Simulation summary

According to DFT (r2SCAN), TaPt3 (space group Pmmn) has a ρ of 20.40 g/cc, an energy above the convex hull of competing phases of -73 meV/atom, an E_coh of 7.01 eV per atom and a DOS at the Fermi level of 0.50 per eV per atom.

At the r2SCAN+U level, cadmium thiogallate (CdGa2S4) shows a ρ of 3.95 g/cc and an energy above the convex hull of competing phases of -30 meV/atom. Experiment gives it a density of 4.03 g/cm³ (defect chalcopyrite).

At the DFT (r2SCAN) level, GeSiO4 (space group C222_1) shows a ρ of 3.18 g/cc, an energy above the convex hull of competing phases of 51 meV/atom and an E_coh of 5.69 eV per atom.

At the r2SCAN+rVV10 level, RhIr5 (space group P4/mmm) shows a ρ of 21.04 g/cc, an energy above the convex hull of competing phases of 6 meV/atom, an E_coh of 7.31 eV per atom and a DOS at the Fermi level of 0.89 per eV per atom.

At the DFT (r2SCAN) level, BaB4O7 (space group Pnma) shows a ρ of 4.55 g/cc, an energy above the convex hull of competing phases of -13 meV/atom and an E_coh of 6.70 eV per atom. In the lab, BaB4O7 (monoclinic, P21/c) shows a density of 3.57 g/cm³ (single crystal).

At the DFT (r2SCAN) level, ThNiSi (space group I4_1md) shows a ρ of 9.09 g/cc, an energy above the convex hull of competing phases of -36 meV/atom, an E_coh of 5.92 eV per atom and a DOS at the Fermi level of 0.76 per eV per atom.

According to DFT (r2SCAN), Hf3ZnO (space group Pm-3m) has a ρ of 12.32 g/cc, an energy above the convex hull of competing phases of 281 meV/atom, an E_coh of 5.67 eV per atom and a DOS at the Fermi level of 0.62 per eV per atom.

At the r2SCAN+U+rVV10 level, ScV2O6 (space group Cm) shows a ρ of 3.49 g/cc and an energy above the convex hull of competing phases of 78 meV/atom.

At the r2SCAN+U level, CuCrO4 (space group Cmcm) shows a ρ of 4.23 g/cc and an energy above the convex hull of competing phases of -36 meV/atom.

According to r2SCAN+rVV10, NaSbI4 (space group P2/c) has a ρ of 4.62 g/cc and an E_coh of 2.36 eV per atom.

According to DFT (r2SCAN), Ti4SnSb (space group I4mm) has a ρ of 6.28 g/cc, an energy above the convex hull of competing phases of 21 meV/atom, an E_coh of 4.54 eV per atom and a DOS at the Fermi level of 0.53 per eV per atom.

According to DFT (r2SCAN), Ca2PtSi2 (space group C2/m) has a ρ of 5.32 g/cc, an energy above the convex hull of competing phases of 33 meV/atom, an E_coh of 4.69 eV per atom and a DOS at the Fermi level of 0.34 per eV per atom.

According to DFT (r2SCAN), cubic SrF2 (space group Fm-3m) has a ρ of 4.30 g/cc, an energy above the convex hull of competing phases of -872 meV/atom and an E_coh of 5.42 eV per atom. Experiment gives it a density of 4.277 g/cm³ (fluorite, 298 K, X-ray) and a cohesive energy of 367.1 kcal/mol.

At the DFT (r2SCAN) level, BaSr2Ti2O7 (space group I4/mmm) shows a ρ of 5.41 g/cc, an energy above the convex hull of competing phases of 3 meV/atom and an E_coh of 6.28 eV per atom.

At the revTPSS level, Zr5Sb4 (space group P63/mcm) shows a ρ of 7.93 g/cc and a DOS at the Fermi level of 0.67 per eV per atom.

At the DFT (r2SCAN) level, SrAl2Se4 (space group C2/c) shows a ρ of 3.89 g/cc, an energy above the convex hull of competing phases of 109 meV/atom and an E_coh of 4.10 eV per atom.